{"compound": "substitutional P (Si site) at the (111) twin boundary of NiSi in the MnP structure", "system": "number of solute atoms per unit GB area = 2.63 nm⁻²", "method": "r²SCAN", "minimum P-Ni distance [Å]": 2.20, "minimum P-Si distance [Å]": 2.20, "Bader charge of the P solute [e]": -0.80, "increase in normal expansion over the pure, solute-free grain boundary [Å]": -0.02}